DFT results

Calculations on (2,4-dimethylpentadienyl)(ethylcyclopentadienyl)ruthenium adsorbed on β-Si₃N₄(0001) with 6.0 OH/nm² and 6.0 NH/nm² (simulation cell cross-section 1.50 nm²) with r2SCAN+rVV10 (remark: the slab has a lower form) yield a change in the surface-normal dipole moment per cell on adsorption, positive if its positive end is on the vacuum side of 0.77 e Å, a ZPVE contribution to the adsorption energy of 0.04 eV and a harmonic-limit adsorption entropy at 250 °C, 1 bar of -193 J/(mol K).

Calculations on p-toluidine adsorbed on pristine Cu(111) (simulation cell cross-section 0.88 nm²) with r2SCAN+rVV10 yield a change in the surface-normal dipole moment per cell on adsorption, positive if its positive end is on the vacuum side of 0.65 e Å, a change in work function upon adsorption of -1.33 eV, a ZPVE contribution to the adsorption energy of 0.03 eV and a harmonic-limit adsorption entropy at 250 °C, 1 bar of -185 J/(mol K).

Calculations on dicarbonyl(cyclopentadienyl)(ethyl)ruthenium adsorbed on hydroxylated ZrO₂(1̄11) in the monoclinic phase, with 4.5 bridging OH/nm² (simulation cell cross-section 1.33 nm²) with r2SCAN+rVV10 yield a change in the surface-normal dipole moment per cell on adsorption, positive if its positive end is on the vacuum side of 0.54 e Å, a ZPVE contribution to the adsorption energy of 0.05 eV and a harmonic-limit adsorption entropy at 250 °C, 1 bar of -205 J/(mol K).

With r2SCAN+rVV10, we obtain for H2 adsorbed on a full inhibitor layer of (diethylamino)trimethylsilane (bound by SiMe3(NEt2) + H* → SiC3H9* + C4H11N; 2.7 per nm²) on amorphous Al2O3 with 7.2 OH per nm² (1.11 nm² cell) (remark: one patch of a glass that a learned potential made; the slab has a lower form) a change in the surface-normal dipole moment per cell on adsorption, positive if its positive end is on the vacuum side of -0.01 e Å, a ZPVE contribution to the adsorption energy of 0.05 eV and a harmonic-limit adsorption entropy at 250 °C, 1 bar of -73 J/(mol K).

Calculations on (cyclopentadienyl)trimethoxohafnium adsorbed on NH₂/NH₃-terminated AlN(0001), with NH₂ on 3/4 and NH₃ on 1/4 of the topmost Al atoms (simulation cell cross-section 1.00 nm²) with r2SCAN+rVV10 (remark: the polar slab has an unscreened field) yield a change in the surface-normal dipole moment per cell on adsorption, positive if its positive end is on the vacuum side of 0.23 e Å, a ZPVE contribution to the adsorption energy of 0.05 eV and a harmonic-limit adsorption entropy at 250 °C, 1 bar of -240 J/(mol K).

With r2SCAN+rVV10, we obtain for tricarbonyl(1,3-cyclohexadiene)ruthenium adsorbed on methylated amorphous SiO₂ with 2.8 × 10¹⁴ Si-CH₃/cm² and 1.4 × 10¹⁴ OH/cm² (SiOCH model) (simulation cell cross-section 1.45 nm²) (remark: one patch of a glass that a learned potential made; the slab may have a lower form) a change in the surface-normal dipole moment per cell on adsorption, positive if its positive end is on the vacuum side of -0.31 e Å, a ZPVE contribution to the adsorption energy of 0.03 eV and a harmonic-limit adsorption entropy at 250 °C, 1 bar of -198 J/(mol K).

Calculations on RuO4 adsorbed on pristine W(110) (simulation cell cross-section 1.13 nm²) with r2SCAN+rVV10 (remark: a lower, reacted state exists) yield a change in the surface-normal dipole moment per cell on adsorption, positive if its positive end is on the vacuum side of -0.26 e Å, a change in work function upon adsorption of 0.38 eV, a ZPVE contribution to the adsorption energy of 0.01 eV and a harmonic-limit adsorption entropy at 250 °C, 1 bar of -188 J/(mol K).

Calculations on H2 adsorbed on a full inhibitor layer of acetylacetone (enol) (bound by Hacac + OH* → C5H7O2* + H2O; 3.3 per nm²) on amorphous HfO₂ with 6.7 OH per 100 Å² of surface (simulation cell cross-section 1.19 nm²) with r2SCAN+rVV10 (remark: one patch of a glass that a learned potential made) yield a change in the surface-normal dipole moment per cell on adsorption, positive if its positive end is on the vacuum side of 0.01 e Å, a ZPVE contribution to the adsorption energy of 0.09 eV and a harmonic-limit adsorption entropy at 250 °C, 1 bar of -92 J/(mol K).

With r2SCAN+rVV10, we obtain for N,N-dimethylaniline adsorbed on pristine Ru(0001) (simulation cell cross-section 1.01 nm²) a change in the surface-normal dipole moment per cell on adsorption, positive if its positive end is on the vacuum side of 0.96 e Å, a change in work function upon adsorption of -1.75 eV, a ZPVE contribution to the adsorption energy of -0.05 eV and a harmonic-limit adsorption entropy at 250 °C, 1 bar of -228 J/(mol K).

Calculations on tetrakis(dimethylamido)hafnium adsorbed on bare C54-TiSi2(001) (1.57 nm² cell) with r2SCAN+rVV10 (remark: the slab has a lower form) yield a change in the surface-normal dipole moment per cell on adsorption, positive if its positive end is on the vacuum side of 0.52 e Å, a change in work function upon adsorption of -0.62 eV, a ZPVE contribution to the adsorption energy of 0.13 eV and a harmonic-limit adsorption entropy at 250 °C, 1 bar of -303 J/(mol K).

Calculations on trimethylaluminium adsorbed on pristine Co(0001) (simulation cell cross-section 0.84 nm²) with r2SCAN+rVV10 (remark: a lower, reacted state exists; the adsorbed molecule has a nearly broken bond) yield a change in the surface-normal dipole moment per cell on adsorption, positive if its positive end is on the vacuum side of 0.32 e Å, a change in work function upon adsorption of -0.69 eV, a ZPVE contribution to the adsorption energy of 0.00 eV and a harmonic-limit adsorption entropy at 250 °C, 1 bar of -185 J/(mol K).

With r2SCAN+rVV10, we obtain for MoO2Br2 adsorbed on model native oxide of W: a-WO₃, 4.1 OH nm⁻² (simulation cell cross-section 1.46 nm²) (remark: one patch of a glass that a learned potential made) a change in the surface-normal dipole moment per cell on adsorption, positive if its positive end is on the vacuum side of 0.17 e Å, a ZPVE contribution to the adsorption energy of 0.02 eV and a harmonic-limit adsorption entropy at 250 °C, 1 bar of -179 J/(mol K).